DFT results

At the rev-vdW-DF2 level, a 3-layer stack of GaS in AbbA BccB CbbC stacking (sites labeled bottom to top, uppercase for anions and lowercase for cations) (remark: not checked against measurements) shows a calculated band gap of 1.85 eV.

At the detailed balance with unit sticking on RPBE//rev-vdW-DF2 level, C2H4 adsorbed on the N-terminated (10-11) surface of ε-TaN (remark: the same calculation in rev-vdW-DF2 missed its lab check on binding energies) shows a log10 of the desorption rate constant in s⁻¹ (200 °C) of 3.2, a log10 of the desorption rate constant in s⁻¹ (300 °C) of 5.5 and a log10 of the desorption rate constant in s⁻¹ (400 °C) of 7.1.

At the ωB97M-V//ωB97X-D3(BJ) level, gaseous imidazole shows a C 2p share of the orbital emptied by vertical ionization of 92 %, a N 2p share of the orbital emptied by vertical ionization of 6 % and a root-mean-square radius of the orbital emptied by vertical ionization of 1.6 Å.

According to r²SCAN on r²SCAN+rVV10 geometries, a surface Ti atom (bonded to 5 O; 0.6 Å below the surface's top heavy atom; one of 9 alike) of pristine anatase TiO2(001) (remark: the real surface's full reconstruction is left out) has a Bader charge of Ti (ground state) of 2.26 e.

At the scalar-relativistic r²SCAN level, a neutral Xe atom interacting with a neutral Pb atom in vacuum (lowest state found, referenced to the free atoms) (remark: not checked against measurements) shows an interaction energy (0.4 Å apart) of 9333.5 eV, an interaction energy (0.45 Å apart) of 6570.2 eV, an interaction energy (0.5 Å apart) of 4787.3 eV, an interaction energy (0.6 Å apart) of 2690.5 eV, an interaction energy (0.7 Å apart) of 1574.2 eV and an interaction energy (0.8 Å apart) of 969.9 eV.

At the r2SCAN meta-GGA level, an O atom (bonded to 3 In and 1 Ga; 2.49 Å from the defect) at an O vacancy (charge +2; the missing O was bonded to 3 In; nearest metals In at 2.2 Å, In at 2.2 Å, In at 2.7 Å, In at 3.4 Å and In at 3.6 Å) in amorphous InGaZnO_x (In/Ga/Zn molar ratio 3/1/1) (remark: not checked against measurements; a learned potential made the glass; includes a lasting rearrangement of the glass; without the cell's charged background, about 0.2 eV higher per unit of positive charge; with the core hole its sign may differ) shows an initial-state O 1s binding-energy shift (relative to its element's mean in the defect-free film) of 0.52 eV and an initial-state O 1s binding-energy shift (relative to the same atom without the defect) of 0.22 eV.

At the rev-vdW-DF2 level, the IrCl(CO)3* + H* → Ir(CO)3* + HCl* step on the (110) surface of IrAl with mixed Al/Ir termination (remark: an earlier saddle may be higher) shows a Ir-Cl distance in the transition state (breaking bond) of 4.31 Å, a Cl-H distance in the transition state (forming bond) of 1.33 Å, a magnitude of the transition state's imaginary frequency (rigid slab) of 24 cm-1, a net Bader charge on the adsorbate in the transition state of -0.88 e and a zero-point correction to the forward barrier of -0.01 eV.

According to r2SCAN meta-GGA, a Zn atom (bonded to 4 O; 2.10 Å from the defect) at an O vacancy (charge +2; the missing O was bonded to 1 In, 1 Ga and 1 Zn; nearest metals Zn at 2.1 Å, Ga at 2.4 Å, In at 2.5 Å, In at 3.0 Å and Zn at 3.0 Å) in amorphous InGaZnO_x (In/Ga/Zn molar ratio 4/2/3) (remark: not checked against measurements; a learned potential made the glass; without the cell's charged background, about 0.2 eV higher per unit of positive charge; with the core hole its sign may differ) has an initial-state Zn 1s binding-energy shift (relative to its element's mean in the defect-free film) of -0.18 eV and an initial-state Zn 1s binding-energy shift (relative to the same atom without the defect) of 0.07 eV.

According to ωB97M-V/SMD//B3LYP-D4, the first transition state (TS1) in the aqueous reaction of H2O with Si(OH)3-OSi(OH)3 (SiO2 model cluster, Si-O bond cleavage) (1 further explicit water, in pure water, associative path; at this point: Si-O forms) has a Si-O Wiberg bond order (bond to the leaving group) of 0.68, an intrinsic atomic orbital charge on the central Si of 1.91 e, an intrinsic atomic orbital charge on the leaving O of -1.02 e and a Si-O Wiberg bond order (forming bond) of 0.20.

According to ωB97X-D3(BJ), gaseous SiCl2(OMe) (name: dichloro(methoxo)silicon) has a highest Hirshfeld spin population on one Cl atom of 0.12 and a Hirshfeld spin population on the methoxo ligand of 0.10.

At the transition-state theory on r²SCAN+rVV10 level, the reaction HfI4 → HfI3* + I* at a full inhibitor layer of acetic acid (bound by AcOH → C2H3O2* + ½ H2; 6.7 per nm²), less one molecule per cell, on pristine Cu(111) (in-plane cell area 1.48 nm², pressure of the gas 10 Pa) (remark: not checked against measurements; from a constrained structure, not a true saddle; the inhibitors move aside, over an unknown barrier; the top may be a constrained point on the way into the layer; with estimated vibrations) shows a Arrhenius activation energy of the reaction from the adsorbed state (250 °C) of 0.59 eV, a log10 of the prefactor of the reaction from the adsorbed state in s⁻¹ (250 °C) of 14.1, a log10 of the rate constant of the reaction from the adsorbed state in s⁻¹ (250 °C) of 8.4, a log10 of the reverse rate constant in s⁻¹ (250 °C) of -11.8 and a log10 of the reaction probability per collision (250 °C) of -3.4.

At the CCSD(T) with measured sublimation enthalpies level, the reaction MoHCp(CO)3(g) + 5 NH3(g) → Mo(s) + 5 HCN(g) + 3 CO(g) + 8 H2(g) shows a reaction enthalpy at 298 K of 9.13 eV.

According to DFT-LDA, Hf0.5Zr0.5O2:Er (Pca2₁, 6.25% cation-site substitution, 1.56% of O sites vacant for charge balance) ((001) thin film under -2% biaxial strain, one quasirandom Hf15Zr15Er2O63 supercell) (remark: not checked against measurements) has a mean static permittivity (at fixed strain) of 21.8, a static permittivity normal to the film (at fixed strain) of 24.1, a mean optical permittivity of 5.26, a static permittivity along the long axis a (at fixed strain) of 18.7, a static permittivity along b (at fixed strain) of 22.5 and a static permittivity along the polar axis c (at fixed strain) of 24.1.

According to r²SCAN+rVV10, SF6 on pristine cubic (bixbyite) Y2O3(111) (coverage 0.52 per nm², reacted: split into SF4 (on Y) and 2 × F (on Y), 2 S-F bonds opened) (remark: not checked against measurements; other products may be lower) has a reactive adsorption energy from the gas (negative if exothermic) of -1.75 eV.

At the r²SCAN ΔSCF level, B on Si's site next to Si on N's site in β-Si3N4 in P63/m (charge +2, on the N site with 3 Si at 1.73 Å, atom: N with 1 B at 1.44 Å and 2 Si at 1.77 Å, 1.4 Å from the defect) (remark: such values missed their lab check) shows a core-level N 1s binding-energy shift (relative to the same site in the perfect crystal) of 1.41 eV, a core-level N 1s binding-energy shift (relative to the mean over N's sites in the perfect crystal) of 1.51 eV, an initial-state part of the N 1s shift (relative to the same site in the perfect crystal) of 1.63 eV and a final-state (screening) part of the N 1s shift (relative to the same site in the perfect crystal) of -0.22 eV.

According to r2SCAN meta-GGA, a 3C-SiC crystal (F-43m) with 1.5×10²¹ indium atoms per cubic centimeter incorporated on 3.12% of its carbon sites (periodically repeated neutral dopants, lattice constants fixed at the undoped r2SCAN values) (remark: not checked against measurements) has a mean linear lattice strain if the cell were freed of 1.133 %, a linear lattice strain per dopant density of 7.49 Å³ and a calculated change in the band gap from the dopants' lattice strain alone of 0.022 eV.